DFT results

Diffusion of interstitial Pt in magnesia (path: the lowest for long-range travel, charge 0) was studied in r2SCAN (remark: not checked against measurements), where its migration barrier at a hydrostatic volume change of -1.5% equals 0.916 eV, its migration barrier at a hydrostatic volume change of +1.5% equals 0.904 eV, its migration barrier at -2% biaxial strain in the (001) plane in the most favourable orientation equals 0.875 eV, its migration barrier at +2% biaxial strain in the (001) plane in the most favourable orientation equals 1.051 eV, its migration barrier at -1% strain under uniaxial stress along [110] in the most favourable orientation equals 0.872 eV and its migration barrier at +1% strain under uniaxial stress along [110] in the most favourable orientation equals 1.007 eV.
Within r2SCAN, diffusion of interstitial Zr in indium(III) phosphide (path: the lowest for long-range travel, charge +4) (remark: this method missed its lab check) is found to have a migration barrier at a hydrostatic volume change of -1.5% of 2.407 eV, a migration barrier at a hydrostatic volume change of +1.5% of 2.381 eV, a migration barrier at -2% biaxial strain in the (001) plane in the most favourable orientation of 2.380 eV, a migration barrier at +2% biaxial strain in the (001) plane in the most favourable orientation of 2.349 eV, a migration barrier at -1% strain under uniaxial stress along [110] in the most favourable orientation of 2.366 eV and a migration barrier at +1% strain under uniaxial stress along [110] in the most favourable orientation of 2.362 eV.
Within r2SCAN, S migration by the interstitial mechanism in rutile SnO2 in P42/mnm (path: the lowest for long-range travel along one line, charge +2) (remark: a rival form or path lies close; not checked against measurements) is found to have a migration barrier at a hydrostatic volume change of -1.5% of 1.290 eV, a migration barrier at a hydrostatic volume change of +1.5% of 1.427 eV, a migration barrier at -2% biaxial strain in the (001) plane of 1.359 eV, a migration barrier at +2% biaxial strain in the (001) plane of 1.296 eV, a migration barrier at -1% strain under uniaxial stress along [100] in the most favourable orientation of 1.350 eV and a migration barrier at +1% strain under uniaxial stress along [100] in the most favourable orientation of 1.344 eV.
Diffusion of O-site Cl via O vacancies in hafnium orthosilicate in #141 (path: the lowest for long-range travel, charge +1) was studied in r2SCAN (remark: not checked against measurements), where its migration barrier at a hydrostatic volume change of -1.5% equals 4.194 eV, its migration barrier at a hydrostatic volume change of +1.5% equals 4.189 eV, its migration barrier at -2% biaxial strain in the (001) plane equals 4.213 eV, its migration barrier at +2% biaxial strain in the (001) plane equals 4.026 eV, its migration barrier at -1% strain under uniaxial stress along [100] in the most favourable orientation equals 4.204 eV and its migration barrier at +1% strain under uniaxial stress along [100] in the most favourable orientation equals 4.158 eV.
Within PBEsol, diffusion of interstitial F in rock salt tantalum monocarbide (path: the lowest for long-range travel) (remark: not checked against measurements) is found to have a migration barrier at a hydrostatic volume change of -1.5% of 1.332 eV, a migration barrier at a hydrostatic volume change of +1.5% of 1.256 eV, a migration barrier at -2% biaxial strain in the (001) plane in the most favourable orientation of 1.419 eV, a migration barrier at +2% biaxial strain in the (001) plane in the most favourable orientation of 1.292 eV, a migration barrier at -1% strain under uniaxial stress along [100] in the most favourable orientation of 1.353 eV and a migration barrier at +1% strain under uniaxial stress along [100] in the most favourable orientation of 1.294 eV.
Within r2SCAN, Mg migration by the interstitial mechanism in alpha-quartz GeO2 in P3121 (path: the lowest for long-range travel along one line, charge +2) (remark: a rival form or path lies close; not checked against measurements) is found to have a migration barrier at a hydrostatic volume change of -1.5% of 0.125 eV, a migration barrier at a hydrostatic volume change of +1.5% of 0.103 eV, a migration barrier at -2% biaxial strain in the (001) plane of 0.176 eV, a migration barrier at +2% biaxial strain in the (001) plane of 0.030 eV, a migration barrier at -1% strain under uniaxial stress along [100] in the most favourable orientation of 0.119 eV and a migration barrier at +1% strain under uniaxial stress along [100] in the most favourable orientation of 0.100 eV.
Within PBEsol, diffusion of Ta-site Zr via Ta vacancies in theta-tantalum mononitride in #187 (path: the lowest for long-range travel) (remark: a rival form or path lies close; not checked against measurements) is found to have a migration barrier at a hydrostatic volume change of -1.5% of 4.088 eV, a migration barrier at a hydrostatic volume change of +1.5% of 3.884 eV, a migration barrier at -2% biaxial strain in the (001) plane of 4.350 eV, a migration barrier at +2% biaxial strain in the (001) plane of 3.531 eV, a migration barrier at -1% strain under uniaxial stress along [100] in the most favourable orientation of 3.977 eV and a migration barrier at +1% strain under uniaxial stress along [100] in the most favourable orientation of 3.877 eV.
Within r2SCAN, diffusion of interstitial Ta in monoclinic zirconium dioxide in #14 (path: the lowest for long-range travel along one line, charge +2) (remark: a rival form or path lies close; the supercell may bias an open shell's anisotropy; a doubtful electronic state; not checked against measurements) is found to have a migration barrier at a hydrostatic volume change of -1.5% of 2.681 eV, a migration barrier at a hydrostatic volume change of +1.5% of 2.687 eV, a migration barrier at +2% biaxial strain in the (001) plane of 2.442 eV, a migration barrier at -1% strain under uniaxial stress along [100] of 2.648 eV and a migration barrier at +1% strain under uniaxial stress along [100] of 2.696 eV.